First-principles data

Calculations on diffusion of the pair of substitutional Mo and a vacancy on Ti sites along the (131) twin boundary in C54 TiSi2 (with a the shortest axis and c the longest) with RPBE (remark: not checked against measurements; a path might leave an antisite behind; a lower path may exist) yield a ΔEm ([10-1]) of 4.35 eV.
With r²SCAN, we obtain for mode I cleavage on (100) in BeTe (F-43m) (split across an interplanar gap of 1.42 Å, exposing beryllium on one face and tellurium on the opposite face) a tensile stress across the cleavage plane when rigidly opened by 0.15 Å of 7.39 GPa, a tensile stress across the cleavage plane when rigidly opened by 0.3 Å of 13.2 GPa, a tensile stress across the cleavage plane when rigidly opened by 0.45 Å of 17.6 GPa, a tensile stress across the cleavage plane when rigidly opened by 0.6 Å of 20.5 GPa, a tensile stress across the cleavage plane when rigidly opened by 0.8 Å of 22.7 GPa and a tensile stress across the cleavage plane when rigidly opened by 0.95 Å of 23.2 GPa.
Calculations on I abstraction from CH3CH2I* to give C2H5* and I* on Mo(110) bearing 1.7 PhEt per nm² (1.75 nm² cell, PhEt: ethylbenzene) with harmonic transition-state theory on rev-vdW-DF2 (remark: this method missed its lab check on clean surfaces' barriers; a structure isn't fully relaxed; the search may have missed a lower arrangement of the layer; any barrier to entering the layer is left out) yield a base-10 logarithm of the reaction probability per incident gas molecule at 300 °C, if not blocked by the layer of 0.0.
With HSE06 on r2SCAN geometries, we obtain for Mn_Ge at the 90° Shockley partial in Ge (Fd-3m) (Burgers vector 1/6⟨112⟩, line along ⟨110⟩, glide plane (111), core structure: glide set, with the double-period reconstruction, one defect per 16.1 Å of line) (remark: the same calculation in r2SCAN missed its lab check in Si; an electronic state is unsure) a binding energy to the dislocation (positive = attractive) at a Fermi level 0.04 eV above the VBM of 0.96 eV and a binding energy to the dislocation (positive = attractive) at a Fermi level 0.61 eV above the VBM of 0.81 eV.
Calculations on a Zn-on-Ni substitution in Ni3Si (Pm-3m) (chemical potentials bounded by the elemental phases or spontaneous vacancy formation, competing compounds not considered) with PBEsol on r2SCAN geometries (remark: not checked against measurements) yield a defect formation energy of dissolved Zn, Ni-rich chemical potentials, bulk Zn reference of 0.38 eV and a defect formation energy of dissolved Zn, Si-rich chemical potentials, bulk Zn reference of -0.33 eV.
With PBE0-D3(BJ)//ωB97X-D3(BJ), we obtain for the gas-phase dissociative electron attachment e⁻ + YH(NMe2)2 → YH(NMe2) + NMe2⁻ (remark: not checked against measurements) a reaction threshold energy from thermochemistry at 0 K of 3.16 eV.
With PBEsol on HSE06 geometries, we obtain for Ga on Si's site next to interstitial Ni in diamond cubic Si (Fd-3m) (charge 0, spin 1/2, about Cs symmetry, nucleus: Ni with 5 Si at 2.31 to 2.36 Å and 1 Ga at 2.37 Å, part of the defect and with the most spin) (remark: transition-metal guests' couplings missed their lab check; much of the isotropic part may be the PAW potential's error; the orbital term is left out, and may be large) an isotropic component of the nickel-61 hyperfine tensor of 20.0 MHz.
Calculations on a C vacancy with added 4 H near the interface of nitrided SiO2 on the polar faces of 4H-SiC (3.8 Å into the 4H-SiC from interface 1, the Si face, (0001), of 4H-SiC against nitrided SiO2) with HISS (remark: one site in one model; a metastable level in HSE06; the same calculation in HSE06 missed its lab check) yield a Fermi level above the 4H-SiC VBM at which charge states +2 and +1 have equal formation energy of 1.92 eV and a Fermi level above the 4H-SiC VBM at which charge states +1 and 0 have equal formation energy of 0.03 eV.
With harmonic transition-state theory on r2SCAN+rVV10//rev-vdW-DF2, we obtain for the reaction Al(Me-amd)Cl* → AlCl* + Me-amd* on Al-terminated NiAl(100) (Me-amd: N,N'-dimethylacetamidinate) (remark: the same calculation in rev-vdW-DF2 missed its lab check on barriers) a log10(kf/s⁻¹) at 200 °C of 5.6, a log10(kf/s⁻¹) at 300 °C of 7.0 and a log10(kf/s⁻¹) at 400 °C of 8.1.
Calculations on the etch step (*N)HfF3 + HCl(g) → *NH + HfClF3(g) (HCl breaking the last Hf-N back bond; once the site has reacted with 2 HF; Hf in place of the reacting Si atom; the site also has a dative bond to *NH2) on β-phase Si3N4(0001) with mixed surface termination, 6.0 NH2 plus 6.0 NH per nm² (1.50 nm² supercell) with RPBE//r2SCAN+rVV10 (remark: not checked against measurements) yield an energy of the separated products relative to the separated reactants of -0.35 eV, a ΔE from separated reactants to adsorbed products, prior to desorption of -0.87 eV and an E_des of the gaseous product of 0.52 eV.
Calculations on HI/m-ZrO2(-111) (clean surface) (coverage 0.75 × 10¹⁴ cm⁻², molecular state) with r2SCAN+rVV10 (remark: not checked against measurements; at best metastable, as a reacted form is lower in r2SCAN+rVV10) yield an Ead (negative values indicate attraction to the surface) of -0.53 eV.
Calculations on a Be–Si defect pair (Be_B–Si_B) in h-BN (at the measured lattice, charge +1, spin 1/2, about C1 symmetry, nucleus: B with 3 N at 1.43 to 1.45 Å, 1.45 Å from the atom with the most spin) with HSE yield a ¹¹B nuclear quadrupole coupling eQV_zz/h of 3.67 MHz, an EFG asymmetry parameter η of 0.16, a Voronoi spin population of the atom of -0.018 electrons, a l = 0 projected spin population in the atom's PAW sphere of -0.005 electrons and a Np↑ − Np↓ in the atom's PAW sphere of -0.022 electrons.
With PBE0-D3(BJ)/SMD//B3LYP-D4, we obtain for the SiH(SiH3)F-SiH3 silicon model cluster with its Si-Si bond oxidized by CH3C(O)OOH + HF in aqueous solution (1 mol dm⁻³ preassociated etchant, 3 further water molecules treated explicitly, oxidation in more than one elementary step) (remark: this method missed its lab check) a relative Gibbs energy of the pre-reactive complex (25 °C, separated reactants as zero) of 28.7 kJ mol⁻¹, a Gibbs free energy of the intermediate (adduct) relative to the separated reactants at 25 °C of 37.5 kJ mol⁻¹, a TS2 free energy at 25 °C referenced to infinitely separated reactants (Si-O bond making, Si-Si and O-O bond breaking, 3 H transfers) of 67.5 kJ mol⁻¹ and a relative free energy of the product complex (PC) at 25 °C, with the sum of the isolated reactants set to zero of -486.1 kJ mol⁻¹.
With r2SCAN-D4//ωB97X-D3(BJ), we obtain for gaseous Ni(CH3NC(CH2)NCH3)(Me-amd) (Me-amd: N,N'-dimethylacetamidinate) an energy of the quartet relative to the doublet of 30.5 kJ/mol.
Calculations on an O atom (bonded to 3 In at 2.04 to 2.30 Å; 3.7 Å from the defect's centre; 4.1 Å into the amorphous In2O3 from the interface) at an O vacancy with 2 N in place of 2 O beside it (charge +3; spin moment 1 μB; 1.0 Å into the amorphous In2O3 from the interface) in a stack of a-HfO2 on a-In2O3 with HSE (remark: one small model of the interface; includes a wider rearrangement of the stack; an unsure alignment; atoms move off their sites; the defect has rebonded away from its first site) yield an O IAO charge (ground state) of -0.81 e.
Calculations on a Te-on-P substitution in In4AsP3 (P-43m) (ordered alloy, chemical potentials referenced to the elemental phases) with r2SCAN+rVV10 with HSE06 band edges (remark: not checked against measurements) yield a defect formation energy at mid-gap of -0.18 eV and a most stable charge state with the Fermi level at midgap of 1 e.